DFT results

Compound  Symmetry  System  Method  Remark  Result
Hf₂IrPd  -  thin (001)-oriented layer, ca. 9 Å thick, in the ordered crystal's own setting, outermost Ir sites occupied by Rh  BEEF-vdW  -  work function 4.2 eV
Ga₆Al₂P₃As₅  Pm  -  DFT-PBEsol  -  calculated widest gap near the Fermi level 1.040 eV; calculated gap between filled and empty levels 1.040 eV
oP10-CrB₄  -  (0 0 1) surface, thickness t = 5.7 Å  r²SCAN+rVV10  -  density of states within about 0.2 eV of the Fermi level 0.472 states/eV per atom
RbCuO2  C2/c  Ba substituting for Rb, 1 in 8  DFT-PBEsol  doubtful: the moment doesn't fit the electron count, so bands are partly filled on this k-mesh  calculated widest gap near the Fermi level 0.771 eV; calculated gap between filled and empty levels 0.000 eV
Sn₂CdHgS₄  P2/m  -  vdW-DF-C09  -  density of states within about 0.4 eV of the Fermi level 0.201 states/eV per atom
Ag₂HgSiSe₃Te  Cm  (0 1 0) surface, thickness t = 4.2 Å  vdW-DF2  -  calculated smallest direct gap 1.716 eV
Mn₃Co₅  Pmm2  -  DFT-PBEsol  doubtful  density of states within about 0.4 eV of the Fermi level 1.236 states/eV per atom; spin polarisation near the Fermi level -2.54 %; shear modulus (Hill average) 148.6 GPa; Young's modulus (Hill average) 375.3 GPa; highest zone-centre vibration of the computed cell 313.4 cm⁻¹; largest spin moment on one atom 1.501 μB
Rh₃Pt  P6₃/mmc  Rh_Pt⁰ center, Pt-rich limit, 24-atom supercell  optB86b-vdW  doubtful: it includes the strain energy of another functional's geometry  formation energy -0.1 eV
Zr₅Sn₃Si  P6₃/mcm  Si_Sn⁰ center, supercell of 36 atoms  HSE12  -  density of states within about 0.4 eV of the Fermi level 0.411 states/eV per atom
SrTl3  -  (111) film, about 8 Å thick, with La for the outermost Sr  OFR2  -  calculated band gap 0.0 eV
Y₂RhSi₃  P6₃/mmc  -  DFT (r2SCAN)  -  density of states within about 0.4 eV of the Fermi level 0.294 states/eV per atom
Hg₄ZnSe₄Te  Imm2  (0 1 0) surface, thickness t = 8.7 Å  DFT (r2SCAN)  -  ionization potential 5.3 eV
Ni2PtF8  C2/m  -  GAM  not the ground state  net magnetic moment 0.4 μB per atom
Nb₂WReSe₈  Pmm2  Te_Se center (site 3 of 4), 1 of 16 replaced  r²SCAN+D3(BJ)  doubtful  substitution energy 0.5 eV
GaAl3As4  I-42m  Si substituting for Al (site 1 of 2), 1 in 15  DFT (r2SCAN)  -  lattice constant a 5.663 Å; lattice constant c 11.34 Å; mean distance from the doped site to its 4 nearest neighbours 2.388 Å; change in volume per atom -0.515 %
Ti₃Ni₄Si₄  C2/m  Hf_Ti center (6-fold site), 1 of 9 replaced  PBE0  doubtful  calculated widest gap near the Fermi level 0.467 eV; calculated gap between filled and empty levels 0.467 eV
Hg₂SO₄  P2/c  -  HSE06@PBE  -  calculated band gap 3.0 eV
Au2Sn  I4/mmm  (101) surface, 13.6 Å film  SOGGA  -  work function 4.3 eV
RuCoGaGe  F-43m  (1 1 0) surface, thickness t = 4.2 Å  DFT-PBEsol  -  work function 4.9 eV
W₃GaAl₃Ge₂  C2  -  PET-OMat-S (machine-learned potential)  -  bulk modulus 164 GPa
Hf₃Sc₃Rh₄In₆  Amm2  -  DFT-PBEsol  -  formation energy -0.6 eV per atom
W₂Mo₅  I4/mmm  W_Mo⁰ center (next to 8 W), W-rich limit, 35-atom supercell  hybrid DFT (HSE06)  doubtful: it includes the strain energy of another functional's geometry  formation energy 0.0 eV
Zr₃RhGa₅  P31m  V_Ga⁰ center (9-fold site), supercell of 27 atoms  DFT (r2SCAN)  -  mean outward shift of the defect site's first shell of neighbours -0.093 Å; largest shift of a host atom 0.146 Å
RbSmC₂O₆  C2/c  -  DFT (r2SCAN)  -  largest spin moment on one atom 4.855 μB
WRu₄Al₃  I4/mmm  Ga_Al center (site 1 of 2), 1 of 12 replaced  DFT (r2SCAN)  -  lattice constant a 4.261 Å; lattice constant c 12.05 Å; mean distance from the doped site to its 8 nearest neighbours 2.618 Å; change in volume per atom 0.072 %
Ba₄N₂FBr  R-3m  S_N center, 1 of 8 replaced  r²SCAN+D3(BJ)  doubtful  net spin moment of the cell 0.000 μB; largest spin moment on one atom 0.000 μB
Hf₂ZrNbN₄  I-4m2  (1 0 0) surface, thickness t = 9.0 Å  DFT (r2SCAN)  -  work function 2.3 eV
CoGaSn  F-43m  Si_Ga center, 1 of 8 replaced  DFT-PBEsol  -  substitution energy -0.1 eV
TaWS₂Se₂  Cm  -  optB88-vdW  -  density of states within about 0.2 eV of the Fermi level 0.465 states/eV per atom
Zr3Co2PtAl3  P-62m  -  DFT-PBEsol  -  lowest optical phonon at the zone centre (negative if imaginary) 113.3 cm⁻¹
Cd₂OSe  I-42d  (1 1 0) surface, thickness t = 7.9 Å  DFT (LDA)  -  ionization potential 5.7 eV
Ca₄FeO₅  I4/m  (1 0 0) surface, thickness t = 3.7 Å  hybrid DFT (HSE06)  -  ionization potential 4.0 eV